Calculated properties

At the the RPA on a reaction (on r2SCAN's orbitals) level, monoclinic SnI2Br2 (C2/c, no. 15) shows a RPA energy of the decomposition reaction yielding solid I of 0.25 eV per I atom.